tetragonal (P42/nmc) ZrO2 with Eu on 12.5% of the cation sites and compensating vacancies on 3.12% of the O sites, stress-free, one quasi-random Zr28Eu4O62 cell by r2SCAN meta-GGA (remark: the same calculation in r2SCAN+rVV10 missed its lab check; a more distorted form of the stress-free polar phase is lower) => ΔE relative to the polar Pca2_1 phase -45.8 meV per formula unit
monoclinic HfO$_2$, point defect Ir$_{Hf}$, charge -2, spin 1/2, about C1 symmetry, nucleus: O with 2 Hf at 1.94 to 1.95 Å, 2.96 Å from the atom with the most spin by r²SCAN on HSE06 geometries (remark: this charge is never the stable one; in a test radical the isotropic part was over 25% off the all-electron value) => isotropic hyperfine interaction with the oxygen-17 nucleus -3.90 MHz, ¹⁷O dipolar hyperfine coupling T (A∥ = a$_{iso}$ + 2T) -1.71 MHz
AlIr (Pm$\bar{3}$m, #221), vacancy-mediated Sn diffusion, from substitutional Sn on the Ir sublattice plus an Ir vacancy, the most stable pair having Sn on an Al site by optB86b-vdW on r²SCAN geometries (remark: not checked against measurements; a lower resting form in this method isn't counted; may not be converged with the cell's size; the host rearranges differently round the pair and the lone vacancy) => binding energy of the solute–vacancy pair (positive values mean binding) 0.11 eV
amorphous In-Ga mixed oxide with a molar In-to-Ga ratio of 3:1, H atom (of a hydroxyl; nearest O at 0.987 and 1.56 Å; its O has Ga at 1.99 Å (which has 6 O), In at 2.13 Å (4 O)) at interstitial H (charge -1; as a hydroxyl; nearest metals Ga at 2.7 Å, Ga at 2.7 Å, In at 2.8 Å, In at 2.8 Å and Ga at 3.2 Å) by HSE06 on r²SCAN geometries (remark: such values missed their lab check, which had only other elements; a learned potential made the glass; metals trap two of the electrons, and in HSE06 such forms are almost never as stable as charge +1; includes a lasting rearrangement of the glass) => C_Q(²H) 0.214 MHz, asymmetry parameter η of the electric field gradient tensor 0.09
F-terminated α-Al$_2$O$_3$(0001) (10.2 F/nm²), ligand transfer F* + GeCl4 → Cl* + GeFCl3, which hands Cl to a top Al atom (originally bonded to 2 O and 2 F), cell area 1.37 nm² by r²SCAN+rVV10 (remark: the starting site has a lower form) => ZPE correction to E$_a$ (from the adsorbed state) 0.00 eV, zero-point contribution to the energy of the transition state above the separated reactants 0.01 eV, ZPVE correction to the adsorption energy before reaction 0.01 eV, change in zero-point energy from the separated reactants to the separated products 0.00 eV
amorphous In-Ga mixed oxide with a molar In-to-Ga ratio of 1:5, In atom (bonded to 5 O; 3.42 Å from the defect) at interstitial H (charge -1; as H on metal; nearest metals Ga at 1.5 Å, Ga at 2.3 Å, Ga at 2.9 Å, Ga at 3.3 Å and In at 3.4 Å) by LAK on r²SCAN geometries (remark: such values missed their lab check, which had only other elements; a learned potential made the glass; usually not the lowest form at this charge) => ¹¹⁵In quadrupolar coupling constant C_Q 258 MHz
diamond cubic Si, B$_{Si}$-Si$_{i}$ pair, spin magnetic moments of 0 and 1 μB in charge states +1 and 0, respectively by HISS + one-dimensional multiphonon theory with HSE06 coupling (remark: one charge is never the lowest (negative U); the carrier changes its orbital on the way; such values missed their lab check badly, and real capture can be far faster) => direct MPE hole capture cross section at 300 K (initial charge 0) 3.7e-18 cm²
α-cristobalite SiO$_2$(101) with 4.9 Si-CH$_3$ per 100 Å², etch step (*O)3Si(CH3) + HF(g) + H2O(g) → (*O)2SiF(CH3) + *OH + H2O(g) (HF breaking the Si-O back bond, with H2O as the proton's relay), in-plane cell area of 1.63 nm² by HSE06-D3(BJ)//r²SCAN+rVV10 (remark: r2SCAN+rVV10 missed its lab check on barriers; a better way to the gas may need less) => maximum energy increase from any state to any later state along the reaction path, counting desorption 1.46 eV
Rh (Fm-3m), randomly placed Cu atoms on Rh sites, 5.8 per 100 lattice sites, atoms at rest, averaged over directions by r²SCAN + Kubo-Greenwood on PBEsol geometries => ρ$_0$ 14.5 micro-ohm cm, residual electrical resistivity normalized by defect concentration 2.5 μΩ cm per % of sites
magnesium-doped Hf$_{0.25}$Zr$_{0.75}$O$_2$ in the polar Pca2_1 phase, Mg on 6.25% of cation sites with compensating V_O on 3.12% of O sites, stress-free, one Zr$_{23}$Hf$_7$Mg$_2$O$_{62}$ SQS, monodomain, 1 = long axis, 3 = polarization direction with fluorite as the nonpolar reference by DFT (PBEsol) (remark: not checked against measurements) => C$_{44}$ 69 GPa, C$_{55}$ 71 GPa, C$_{66}$ 96 GPa
intermediate species in the vapor-phase oxidative addition PtCl2(CO) + GeH4 → PtH(GeH3)Cl2(CO), singlet state, old and new bonds both present by PW6B95-D3(BJ)//ωB97X-D3(BJ) (remark: not checked against measurements) => enthalpy relative to the separated reactants at 298 K -90.4 kJ/mol
a-In–Ga–Zn–O with cation ratio In:Ga:Zn = 4:1:1, 12 non-hydroxyl O atoms (those within 4 Å of the defect) at interstitial H (charge -1; as a hydroxyl; nearest metals Ga at 2.5 Å, Ga at 2.5 Å, In at 2.6 Å, In at 2.7 Å and In at 2.8 Å) by r2SCAN meta-GGA (remark: not checked against measurements; a learned potential made the glass; the structure isn't a minimum in HSE06; metals trap two of the electrons, and in HSE06 such forms are almost never as stable as charge +1; without the cell's charged background, about 0.2 eV higher per unit of positive charge) => mean O 1s ΔBE (initial state, same atoms, defective minus defect-free) 0.05 eV
amorphous InGaZnO4 (cooled at 270 K/ps), Ga atom (bonded to 4 O; 3.41 Å from the defect) at interstitial H (charge +1; as a hydroxyl; nearest metals Zn at 2.6 Å, In at 2.6 Å, In at 2.7 Å, Zn at 2.9 Å and Ga at 3.2 Å) by r2SCAN meta-GGA (remark: such values missed their lab check; a learned potential made the glass; includes a lasting rearrangement of the glass) => nuclear quadrupole coupling constant C_Q of ⁷¹Ga 12.1 MHz, asymmetry parameter η of the electric field gradient tensor 0.76
reaction AlH(CH3)2* → Al(CH3)2* + H* on Al-terminated γ-TiAl(110) precovered with 17.5 Al per nm², A = 1.37 nm² by r²SCAN+rVV10//rev-vdW-DF2 (remark: this method puts whole depositions too far uphill; an adsorbed state may be short-lived; the slab's lower magnetic state isn't used) => reaction energy for separately adsorbed reactants and products 0.36 eV
amorphous Si3N4 with 4.3 NH2 and 4.3 NH per nm², band of the antisymmetric N-C stretch of CH3 bonded to N (mixed with the rock of CH3 bonded to N; the lower in wavenumber of 2 such; one mode per cell) at the reacting site after the step N-H* + Hf(NMe2)4 → N-Hf(NMe2)3* + HNMe2, 1.2 nm² cell by r²SCAN+rVV10 (remark: one small patch, and a learned potential made the glass; the product may have lower forms) => mean internuclear distance r of the bonds taking part in the stretch 1.479 Å, Cartesian interatomic force constant along the bond 17.2 eV/Å², share of the assigned vibration in the band 53 %
beta-Ga2O3 (C2/m), P on O's site, on the O site with 4 Ga neighbours at a mean 2.01 Å, net spin 1 μB at charge +4 and 0 μB at charge +3 by r2SCAN meta-GGA (remark: it has rearranged away from the named sites; one charge is never the lowest (negative U); the same atoms are lower as another defect; an unsure charge correction; such values missed their lab check) => energy released on relaxing charge state +4 from the equilibrium geometry of charge state +3 to its own 1.14 eV, energy released on relaxing charge state +3 from the equilibrium geometry of charge state +4 to its own 1.78 eV